According to HSE06 on r²SCAN+rVV10 geometries, Ba-doped antipolar orthorhombic Pbca ZrO₂ with 6.25% Ba on the cation sites and 3.12% charge-compensating O vacancies on the O sites (clamped to the polar phase's (001) plane at 0% biaxial strain, in its own lowest orientation, one quasi-random Zr30Ba2O62 cell) (remark: not checked against measurements) has an offset of the highest occupied level from that of the polar Pca2_1 film, aligned at the anions of -0.12 eV and a CBM relative to the polar Pca21 film's CBM, anion-aligned of -0.01 eV.
According to HSE06 on r²SCAN+rVV10 geometries, tetragonal (P42/nmc) ZrO2 with La on 12.5% of the cation sites and compensating vacancies on 3.12% of the O sites (clamped to the polar phase's (001) plane at +2% biaxial strain, in its own lowest orientation, one quasi-random Zr28La4O62 cell) (remark: not checked against measurements; the polar phase is strongly distorted; the tetragonal cell is distorted, and is tetragonal only on average) has an offset of the highest occupied level from that of the polar Pca2_1 film, aligned at the anions of -0.05 eV and a CBM relative to the polar Pca21 film's CBM, anion-aligned of 0.06 eV.
According to HSE06 on r²SCAN+rVV10 geometries, antipolar orthorhombic Pbca HfO₂ with an uncompensated oxygen-vacancy concentration of 3.12% of O sites (clamped to the polar phase's (001) plane at +2% biaxial strain, in its own lowest orientation, Hf32O62 cell) (remark: not checked against measurements) has an offset of the highest occupied level from that of the polar Pca2_1 film, aligned at the anions of -0.09 eV and a CBM relative to the polar Pca21 film's CBM, anion-aligned of -0.03 eV.
According to HSE06 on r²SCAN+rVV10 geometries, polar orthorhombic (Pca21) HfO₂ with Sc on 6.25% of the cation sites and compensating vacancies on 1.56% of the O sites (clamped to the polar phase's (111) plane at +1% biaxial strain, in its own lowest orientation, one quasi-random Hf30Sc2O63 cell) (remark: not checked against measurements) has an offset of the highest occupied level from that of the polar Pca2_1 film, aligned at the anions of 0.00 eV and a CBM relative to the polar Pca21 film's CBM, anion-aligned of 0.00 eV.
At the HSE06 on r²SCAN+rVV10 geometries level, Ba-doped m-Hf₀.₅Zr₀.₅O₂ (P21/c), 6.25 cat% Ba, with 3.12% compensating O vacancies (clamped to the polar phase's (001) plane at +2% biaxial strain, in its own lowest orientation, one quasi-random Hf15Zr15Ba2O62 cell) (remark: not checked against measurements) shows an offset of the highest occupied level from that of the polar Pca2_1 film, aligned at the anions of 0.07 eV and a CBM relative to the polar Pca21 film's CBM, anion-aligned of 0.26 eV.
According to HSE06 on r²SCAN+rVV10 geometries, Hf₀.₅Zr₀.₅O₂ with the antipolar Pbca structure (clamped to the polar phase's (011) plane at +1% biaxial strain, in its own lowest orientation, one quasi-random Hf16Zr16O64 cell) (remark: not checked against measurements) has an offset of the highest occupied level from that of the polar Pca2_1 film, aligned at the anions of -0.10 eV and a CBM relative to the polar Pca21 film's CBM, anion-aligned of -0.19 eV.
According to HSE06 on r²SCAN+rVV10 geometries, Mg-doped m-Hf₀.₅Zr₀.₅O₂ (P21/c), 6.25 cat% Mg, with 3.12% compensating O vacancies (clamped to the polar phase's (001) plane at 0% biaxial strain, in its own lowest orientation, one quasi-random Hf15Zr15Mg2O62 cell) (remark: not checked against measurements) has an offset of the highest occupied level from that of the polar Pca2_1 film, aligned at the anions of -0.07 eV and a CBM relative to the polar Pca21 film's CBM, anion-aligned of -0.19 eV.
At the HSE06 on r²SCAN+rVV10 geometries level, polar orthorhombic (Pca21) HfO₂ with Ba on 6.25% of the cation sites and compensating vacancies on 3.12% of the O sites (clamped to the polar phase's (001) plane at -2% biaxial strain, in its own lowest orientation, one quasi-random Hf30Ba2O62 cell) (remark: not checked against measurements) shows an offset of the highest occupied level from that of the polar Pca2_1 film, aligned at the anions of -0.08 eV and a CBM relative to the polar Pca21 film's CBM, anion-aligned of -0.08 eV.
At the HSE06 on r²SCAN+rVV10 geometries level, La-doped m-HfO₂ (P21/c), 6.25 cat% La, with 1.56% compensating O vacancies (clamped to the polar phase's (111) plane at +3% biaxial strain, in its own lowest orientation, one quasi-random Hf30La2O63 cell) (remark: not checked against measurements) shows an offset of the highest occupied level from that of the polar Pca2_1 film, aligned at the anions of -0.05 eV and a CBM relative to the polar Pca21 film's CBM, anion-aligned of 0.01 eV.
According to HSE06 on r²SCAN+rVV10 geometries, La-doped antipolar orthorhombic Pbca HfO₂ with 12.5% La on the cation sites and 3.12% charge-compensating O vacancies on the O sites (clamped to the polar phase's (001) plane at 0% biaxial strain, in its own lowest orientation, one quasi-random Hf28La4O62 cell) (remark: not checked against measurements) has an offset of the highest occupied level from that of the polar Pca2_1 film, aligned at the anions of -0.06 eV and a CBM relative to the polar Pca21 film's CBM, anion-aligned of -0.07 eV.
At the HSE06 on r²SCAN+rVV10 geometries level, P42/nmc tetragonal ZrO₂ containing 12.5% titanium on the metal sites (clamped to the polar phase's (001) plane at 0% biaxial strain, in its own lowest orientation, one quasi-random Zr28Ti4O64 cell) (remark: not checked against measurements) shows an offset of the highest occupied level from that of the polar Pca2_1 film, aligned at the anions of -0.15 eV and a CBM relative to the polar Pca21 film's CBM, anion-aligned of 0.13 eV.
According to HSE06 on r²SCAN+rVV10 geometries, tetragonal HfO₂:Al,Ta (P42/nmc, 6.25% Al and 6.25% Ta relative to all cations) (clamped to the polar phase's (001) plane at 0% biaxial strain, in its own lowest orientation, one quasi-random Hf28Al2Ta2O64 cell) (remark: not checked against measurements; the tetragonal cell is distorted, and is tetragonal only on average) has an offset of the highest occupied level from that of the polar Pca2_1 film, aligned at the anions of -0.16 eV and a CBM relative to the polar Pca21 film's CBM, anion-aligned of -0.13 eV.
According to HSE06 on r²SCAN+rVV10 geometries, monoclinic (P21/c) HfO2 with Gd on 6.25% of the cation sites and compensating vacancies on 1.56% of the O sites (clamped to the polar phase's (001) plane at -3% biaxial strain, in its own lowest orientation, one quasi-random Hf30Gd2O63 cell) (remark: not checked against measurements; 4f levels left out) has an offset of the highest occupied level from that of the polar Pca2_1 film, aligned at the anions of -0.10 eV and a CBM relative to the polar Pca21 film's CBM, anion-aligned of 0.37 eV.
According to HSE06 on r²SCAN+rVV10 geometries, tetragonal (P42/nmc) HfO2 with La on 6.25% of the cation sites and Ta on 6.25% of the cation sites (clamped to the polar phase's (001) plane at -2% biaxial strain, in its own lowest orientation, one quasi-random Hf28La2Ta2O64 cell) (remark: not checked against measurements; the tetragonal cell is distorted, and is tetragonal only on average) has an offset of the highest occupied level from that of the polar Pca2_1 film, aligned at the anions of -0.20 eV and a CBM relative to the polar Pca21 film's CBM, anion-aligned of 0.05 eV.
According to HSE06 on r²SCAN+rVV10 geometries, P42/nmc tetragonal ZrO₂ containing 6.25% tin on the metal sites (clamped to the polar phase's (111) plane at -2% biaxial strain, in its own lowest orientation, one quasi-random Zr30Sn2O64 cell) (remark: not checked against measurements) has an offset of the highest occupied level from that of the polar Pca2_1 film, aligned at the anions of -0.10 eV and a CBM relative to the polar Pca21 film's CBM, anion-aligned of 0.21 eV.
At the HSE06 on r²SCAN+rVV10 geometries level, polar orthorhombic (Pca21) Hf₀.₅Zr₀.₅O₂ with Ga on 12.5% of the cation sites and compensating vacancies on 3.12% of the O sites (clamped to the polar phase's (111) plane at +2% biaxial strain, in its own lowest orientation, one quasi-random Hf14Zr14Ga4O62 cell) (remark: not checked against measurements; the polar phase is strongly distorted; the best-oriented polar phase is strongly distorted) shows an offset of the highest occupied level from that of the polar Pca2_1 film, aligned at the anions of 0.00 eV and a CBM relative to the polar Pca21 film's CBM, anion-aligned of 0.02 eV.